{"formula": "CrNbO4", "sg": "Pbcn", "xc": "PBEsol+U, of the electrons alone, at long wavelengths", "birefringence": 0.108, "refractive index": 2.712}
{"formula": "LiGaTi2O6", "sg": "R3", "xc": "r2SCAN, of the electrons alone, at long wavelengths", "birefringence": 0.111, "refractive index": 2.266}